According to HSE06 (partly with r²SCAN force constants) + T-matrix and Boltzmann transport, a Mo-on-Sn substitution (MoSn) in rutile SnO2 (+2 charge state, 1 × 10²⁰ defects per cm³, excluding phonon scattering by free carriers) (remark: the same calculation in r2SCAN missed its lab check on dopants that give free carriers; the defect's scattering is probably a little low; the change in the bonds probably reaches beyond the atoms calculated) has a lattice thermal conductivity at 300 K (perpendicular to c) of 28.6 W/(m K) and a lattice thermal conductivity at 300 K (along c) of 41.9 W/(m K). At the PBEsol (partly with r²SCAN force constants) + T-matrix and Boltzmann transport level, a Se-on-N substitution (SeN) in wurtzite GaN (P63mc) (+1 charge state, 1 × 10²⁰ defects per cm³, excluding scattering by free carriers, isotropic average) (remark: the same calculation in r2SCAN missed its lab check on dopants that give free carriers) shows a lattice thermal conductivity at 300 K (with only the defect's mass change) of 156 W/(m K). At the HSE06 (partly with r²SCAN force constants) + T-matrix and Boltzmann transport level, an Au-on-Si substitution (AuSi) in 4H-SiC (P63mc) (hexagonal Si position in the 4H lattice, charge q = -1, 2 unpaired e⁻, free-carrier scattering omitted, defects at 1E20/cm3) (remark: the same calculation in r2SCAN missed its lab check on dopants that give free carriers; the defect's scattering is probably a little low; leaves out scattering by the defect's spin or reorientation; from a small supercell, whose images affect the defect strongly; the force constants are rough) shows a lattice thermal conductivity at 300 K (perpendicular to c) of 104 W/(m K) and a lattice thermal conductivity at 300 K (along c) of 101 W/(m K). At the PBEsol (partly with r²SCAN force constants) + T-matrix and Boltzmann transport level, a Si-on-In substitution (SiIn) in bixbyite In2O3 (indium site of S6 point symmetry, charge q = +1, scattering from mobile carriers omitted, [defect] = 1 × 10²⁶ m⁻³) (remark: the same calculation in r2SCAN missed its lab check on dopants that give free carriers; the defect's scattering is probably a little low) shows a lattice thermal conductivity at 300 K (free paths limited by boundaries to 20 nm) of 3.36 W/(m K), a lattice thermal conductivity at 300 K (free paths limited by boundaries to 100 nm) of 5.58 W/(m K) and a lattice thermal conductivity at 300 K (free paths limited by boundaries to 1000 nm) of 9.37 W/(m K). At the r²SCAN + T-matrix and Boltzmann transport level, Cu on a lattice site (CuC) in diamond (C) (charge state -1, 2 unpaired electrons, free-carrier scattering neglected, defect concentration 1 × 10²⁰ cm⁻³) (remark: this method missed its lab check on dopants that give free carriers; leaves out scattering by the defect's spin or reorientation; rough, as its spin state depends on the k-points) shows a lattice thermal conductivity at 300 K (with only the defect's mass change) of 637 W/(m K) and a lattice thermal conductivity at 300 K (with only the defect's force-constant change) of 503 W/(m K). According to PBEsol (partly with r²SCAN force constants) + T-matrix and Boltzmann transport, interstitial Si in zinc-blende GaP (F-43m) (charge +2, no free-carrier scattering, 1e20 defects/cm³) (remark: the same calculation in r2SCAN missed its lab check on dopants that give free carriers; the defect's scattering is probably a little low; from a small supercell, whose images affect the defect strongly) has a lattice thermal conductivity at 300 K (with only the defect's force-constant change, as if it had no mass) of 53.9 W/(m K). According to r²SCAN + T-matrix and Boltzmann transport, a Ru-on-In substitution (RuIn) in cubic InP (F-43m) (+1 charge state, 1 × 10²⁰ defects per cm³, excluding phonon scattering by free carriers) (remark: this method missed its lab check on dopants that give free carriers) has a lattice thermal conductivity at 300 K (with only the defect's mass change) of 60.7 W/(m K). At the HSE06 (partly with r²SCAN force constants) + T-matrix and Boltzmann transport level, Si on Zn's site in ZnInGaO4 (R3m) (ordered model, charge +2, no free-carrier scattering, 1e20 defects/cm³, averaged over directions) (remark: the same calculation in r2SCAN missed its lab check on dopants that give free carriers; the real, disordered material conducts heat much less well) shows a lattice thermal conductivity at 300 K (with only the defect's mass change) of 24.3 W/(m K). According to PBEsol (partly with r²SCAN force constants) + T-matrix and Boltzmann transport, a Ti-on-Al substitution (TiAl) in wurtzite AlN (+1 charge state, 1 × 10²⁰ defects per cm³, excluding phonon scattering by free carriers) (remark: the same calculation in r2SCAN missed its lab check on dopants that give free carriers; the defect's scattering is probably a little low) has a lattice thermal conductivity at 300 K (perpendicular to c) of 216 W/(m K) and a lattice thermal conductivity at 300 K (along c) of 198 W/(m K). According to PBEsol (partly with r²SCAN force constants) + T-matrix and Boltzmann transport, a Sb-on-B substitution (SbB) in zinc-blende BP (F-43m) (defect charge +1, spin moment 1 μB, phonon-electron scattering not included) (remark: the same calculation in r2SCAN missed its lab check on dopants that give free carriers; leaves out scattering by the defect's spin or reorientation; rough, as it's largely extrapolated to long waves; from a small supercell, whose images affect the defect strongly) has a lattice thermal conductivity at 300 K (1e21 defects/cm³) of 35.2 W/(m K). According to r²SCAN + T-matrix and Boltzmann transport, a La-on-Ge substitution (LaGe) in zinc-blende Ge0.5Si0.5 (chemically ordered cell, 1E20 defects/cc, each of charge -1, La relaxes to a quasi-interstitial position next to its vacated site, carrier scattering of phonons omitted) (remark: this method missed its lab check on dopants that give free carriers; the real, disordered material conducts heat much less well; rough, as an atom is too loosely held to be harmonic) has a lattice thermal conductivity at 300 K (free paths limited by boundaries to 20 nm) of 5.84 W/(m K), a lattice thermal conductivity at 300 K (free paths limited by boundaries to 100 nm) of 9.29 W/(m K) and a lattice thermal conductivity at 300 K (free paths limited by boundaries to 1000 nm) of 12.4 W/(m K). According to HSE06 (partly with r²SCAN force constants) + T-matrix and Boltzmann transport, Hf on Al's site in alpha-Al2O3 (R-3c) (neutral, 1 unpaired electron, 1e20 defects/cm³, averaged over directions) (remark: the same calculation in r2SCAN missed its lab check; leaves out scattering by the defect's spin or reorientation; may not be converged in the phonon mesh; the force constants are rough) has a lattice thermal conductivity at 300 K (free paths limited by boundaries to 20 nm) of 10.6 W/(m K), a lattice thermal conductivity at 300 K (free paths limited by boundaries to 100 nm) of 15.5 W/(m K) and a lattice thermal conductivity at 300 K (free paths limited by boundaries to 1000 nm) of 20.6 W/(m K).